Task: estimate the transition-state theory on rev-vdW-DF2//r2SCAN+rVV10 result for the reaction Hf(NMe2)4 → C8H23HfN4* + H* (by C-H scission; Hf(NMe2)4 = tetrakis(dimethylamido)hafnium) at a full inhibitor layer of trimethoxy(phenyl)silane (bound by SiPh(OMe)3 → SiC9H13O3* + ½ H2; 1.3 per nm²) on bare W(110) (1.48 nm² cell, gas at 10 Pa) (remark: not checked against measurements; assumes that the H is carried off; other bonds change too; with estimated vibrations).
Answer: log10 of the net turnover frequency in s⁻¹ at 150 °C, neglecting competing reactions -4.8, log10 of the net turnover frequency in s⁻¹ at 250 °C, neglecting competing reactions -5.2 and log10 of the net turnover frequency in s⁻¹ at 350 °C, neglecting competing reactions -5.4

Task: estimate the transition-state theory on r2SCAN+rVV10 result for the reaction RuCp2 → C10H9Ru* + H* (by C-H scission, on the surface's metal atoms; RuCp2 = bis(cyclopentadienyl)ruthenium) at a full inhibitor layer of butanethiol (bound by BuSH → C4H9S* + ½ H2; 5.6 per nm²), less one molecule per cell, on clean (100)-oriented TiN surface (1.78 nm² cell, gas at 10 Pa) (remark: not checked against measurements; from a constrained structure, not a true saddle; the final products' energy is unknown; the reference layer relaxed to a lower form; with estimated vibrations).
Answer: log10 of the net turnover frequency in s⁻¹ at 150 °C, neglecting competing reactions -41.5, log10 of the net turnover frequency in s⁻¹ at 250 °C, neglecting competing reactions -33.5 and log10 of the net turnover frequency in s⁻¹ at 350 °C, neglecting competing reactions -28.0

Q: What does transition-state theory on optB88-vdW//r2SCAN+rVV10 give for the reaction [C4H9O3P]H* + MoOCl4 → [C4H9O3P]MoOCl3* + HCl at a full inhibitor layer of butylphosphonic acid (bound by BuPO3H2 → PC4H10O3* + ½ H2; 5.9 per nm²) on bare Mo(110) (1.54 nm² cell, gas at 10 Pa) (remark: not checked against measurements; each molecule is taken to wait as the bound ion; from a constrained structure, not a true saddle; its electronic state is in doubt; the adsorbed precursor is ionized, so this holds only at about one per cell; the final products' energy is unknown; with estimated vibrations)?
A: The log10 of the net turnover frequency in s⁻¹ at 250 °C, neglecting competing reactions is -36.7, the log10 of the net turnover frequency in s⁻¹ at 400 °C, neglecting competing reactions is -26.0 and the log10 of the net turnover frequency in s⁻¹ at 550 °C, neglecting competing reactions is -21.0.

Task: estimate the transition-state theory on rev-vdW-DF2//r2SCAN+rVV10 result for the reaction O-H* + Ru(tmm)(CO)3 → O-Ru(CO)3(tmm·H)* (Ru(tmm)(CO)3 = tricarbonyl(trimethylenemethane)ruthenium) at a full inhibitor layer of butylphosphonic acid (bound by BuPO3H2 + OH* → PC4H10O3* + H2O; 4.5 per nm²), less one molecule per cell, on m-ZrO₂(1̄11) hydroxylated with 4.5 bridging OH nm⁻² (1.33 nm² cell, gas at 10 Pa) (remark: not checked against measurements; a higher saddle may lie on the way; from a constrained structure, not a true saddle; the product can fall back, so it assumes a further step that takes 1 s; the reference layer relaxed to a lower form; the true top may be higher; with estimated vibrations).
Answer: log10 of the net turnover frequency in s⁻¹ at 150 °C, neglecting competing reactions -39.4, log10 of the net turnover frequency in s⁻¹ at 250 °C, neglecting competing reactions -34.5 and log10 of the net turnover frequency in s⁻¹ at 350 °C, neglecting competing reactions -31.1

Q: What does transition-state theory on r2SCAN+rVV10 give for the reaction O-H* + Hf(NEtMe)4 → O-Hf(NEtMe)3* + HNEtMe (Hf(NEtMe)4 = tetrakis(ethylmethylamido)hafnium) at a full inhibitor layer of trimethoxy(propyl)silane (bound by Si(nPr)(OMe)3 + H* → SiC5H13O2* + CH4O; 2.5 per nm²), less one molecule per cell, on amorphous HfO2 with 6.7 OH per nm² (1.19 nm² cell, gas at 10 Pa) (remark: not checked against measurements; crowded by its periodic images; one patch of a glass that a learned potential made; with estimated vibrations)?
A: The log10 of the net turnover frequency in s⁻¹ at 150 °C, neglecting competing reactions is -10.4, the log10 of the net turnover frequency in s⁻¹ at 250 °C, neglecting competing reactions is -9.6 and the log10 of the net turnover frequency in s⁻¹ at 350 °C, neglecting competing reactions is -9.1.

Task: estimate the transition-state theory on optB88-vdW//r2SCAN+rVV10 result for the reaction Ru(dmbd)(CO)3 → Ru(dmbd)(CO)2* + CO (Ru(dmbd)(CO)3 = tricarbonyl(2,3-dimethylbutadiene)ruthenium) at a full inhibitor layer of bis(dimethylamino)dimethylsilane (bound by SiMe2(NMe2)2 + H* → SiC4H12N* + C2H7N; 2.1 per nm²) on amorphous SiO₂ with 4.1 OH/nm² (1.45 nm² cell, gas at 10 Pa) (remark: not checked against measurements; one patch of a glass that a learned potential made; the slab has a lower form; with estimated vibrations).
Answer: log10 of the net turnover frequency in s⁻¹ at 150 °C, neglecting competing reactions -19.2, log10 of the net turnover frequency in s⁻¹ at 250 °C, neglecting competing reactions -16.2 and log10 of the net turnover frequency in s⁻¹ at 350 °C, neglecting competing reactions -14.1

Task: estimate the transition-state theory on r2SCAN+rVV10 result for the reaction N-H* + Si2H6 → N-SiH2(SiH3)* + H2 on amorphous Si₃N₄ film surface with NH₂ and NH site densities of 4.3 and 4.3 nm⁻², respectively (1.16 nm² cell, gas at 10 Pa) (remark: this method missed its lab check on sticking probabilities; a lower path may exist; its edge-sharing tetrahedra may be unusually reactive; one patch of a glass that a learned potential made; the slab has a lower form).
Answer: log10 of the net turnover frequency in s⁻¹ at 150 °C, neglecting competing reactions -9.9, log10 of the net turnover frequency in s⁻¹ at 250 °C, neglecting competing reactions -8.1, log10 of the net turnover frequency in s⁻¹ at 350 °C, neglecting competing reactions -6.8 and log10 of the net turnover frequency in s⁻¹ at 450 °C, neglecting competing reactions -5.8

Task: estimate the transition-state theory on r2SCAN+rVV10 result for the reaction [C4H4N]* + Hf(NMe2)4 → NMe2* + [C4H4N]Hf(NMe2)3* (Hf(NMe2)4 = tetrakis(dimethylamido)hafnium) at a full inhibitor layer of pyrrole (bound by pyrrole → C4H4N* + ½ H2; 4.0 per nm²) on Cu (111), bare (1.48 nm² cell, gas at 10 Pa) (remark: not checked against measurements; a product has no bond to the surface, and might desorb; the product can fall back, so it assumes a further step that takes 1 s; with estimated vibrations).
Answer: log10 of the net turnover frequency in s⁻¹ at 150 °C, neglecting competing reactions -18.3, log10 of the net turnover frequency in s⁻¹ at 250 °C, neglecting competing reactions -16.8 and log10 of the net turnover frequency in s⁻¹ at 350 °C, neglecting competing reactions -17.0

Q: What does transition-state theory on optB88-vdW//r2SCAN+rVV10 give for the reaction RuCp2 → Ru(C5H5)* + C5H5* (RuCp2 = bis(cyclopentadienyl)ruthenium) on Ru(0001)-(2×2)-O (0.25 ML, hcp sites) (1.01 nm² cell, gas at 10 Pa) (remark: r2SCAN+rVV10 missed its lab check on sticking probabilities; the product can fall back, so it assumes a further step that takes 1 s; the saddle covers only part of the step; with estimated vibrations)?
A: The log10 of the net turnover frequency in s⁻¹ at 150 °C, neglecting competing reactions is 1.0, the log10 of the net turnover frequency in s⁻¹ at 250 °C, neglecting competing reactions is -1.1, the log10 of the net turnover frequency in s⁻¹ at 350 °C, neglecting competing reactions is -3.0 and the log10 of the net turnover frequency in s⁻¹ at 450 °C, neglecting competing reactions is -4.4.

Q: What does transition-state theory on optB88-vdW//r2SCAN+rVV10 give for the reaction O-H* + AlMe2(OiPr) → O-AlMe2* + iPrOH (AlMe2(OiPr) = isopropoxodimethylaluminium) at a full inhibitor layer of (dimethylamino)trimethylsilane (bound by SiMe3(NMe2) + H* → SiC3H9* + C2H7N; 2.7 per nm²), less one molecule per cell, on amorphous Al₂O₃ with 7.2 OH/nm² (1.11 nm² cell, gas at 10 Pa) (remark: not checked against measurements; one patch of a glass that a learned potential made; the slab has a lower form; with estimated vibrations)?
A: The log10 of the net turnover frequency in s⁻¹ at 150 °C, neglecting competing reactions is 4.4, the log10 of the net turnover frequency in s⁻¹ at 250 °C, neglecting competing reactions is 4.3 and the log10 of the net turnover frequency in s⁻¹ at 350 °C, neglecting competing reactions is 4.3.

Task: estimate the transition-state theory on rev-vdW-DF2//r2SCAN+rVV10 result for the reaction [C2H3O2]* + Ru(tmm)(CO)3 → [C2H3O2]Ru(tmm)(CO)2* + CO (Ru(tmm)(CO)3 = tricarbonyl(trimethylenemethane)ruthenium) at a full inhibitor layer of acetic acid (bound by AcOH + OH* → C2H3O2* + H2O; 3.9 per nm²), less one molecule per cell, on amorphous Ta2O5 with 4.7 OH per nm² (1.27 nm² cell, gas at 10 Pa) (remark: not checked against measurements; from a constrained structure, not a true saddle; one patch of a glass that a learned potential made; the slab has a lower form; with estimated vibrations).
Answer: log10 of the net turnover frequency in s⁻¹ at 150 °C, neglecting competing reactions -11.3, log10 of the net turnover frequency in s⁻¹ at 250 °C, neglecting competing reactions -9.4 and log10 of the net turnover frequency in s⁻¹ at 350 °C, neglecting competing reactions -8.0

Task: estimate the transition-state theory on rev-vdW-DF2//r2SCAN+rVV10 result for the reaction SiH2Cl2 → SiH2Cl* + Cl* on pristine Ge(100) with tilted dimers in a p(2×2) arrangement (1.28 nm² cell, gas at 10 Pa) (remark: this method missed its lab check on sticking probabilities; a by-product's leaving isn't counted; a lower path may exist; the product can fall back, so it assumes a further step that takes 1 s).
Answer: log10 of the net turnover frequency in s⁻¹ at 150 °C, neglecting competing reactions 0.2, log10 of the net turnover frequency in s⁻¹ at 250 °C, neglecting competing reactions -1.5, log10 of the net turnover frequency in s⁻¹ at 350 °C, neglecting competing reactions -3.1 and log10 of the net turnover frequency in s⁻¹ at 450 °C, neglecting competing reactions -4.3

Q: What does transition-state theory on r2SCAN+rVV10 give for the reaction [C6H6N]* + MoO2Cl2 → Cl* + [C6H6N]MoO2Cl at a full inhibitor layer of aniline (bound by aniline + OH* → C6H6N* + H2O; 2.7 per nm²), less one molecule per cell, on amorphous TiO₂ with 4.1 OH/nm² (1.46 nm² cell, gas at 10 Pa) (remark: not checked against measurements; a higher saddle may lie on the way; an unconfirmed saddle; one patch of a glass that a learned potential made; the separated products may be too high; with estimated vibrations)?
A: The log10 of the net turnover frequency in s⁻¹ at 250 °C, neglecting competing reactions is 4.2, the log10 of the net turnover frequency in s⁻¹ at 400 °C, neglecting competing reactions is 4.1 and the log10 of the net turnover frequency in s⁻¹ at 550 °C, neglecting competing reactions is 3.8.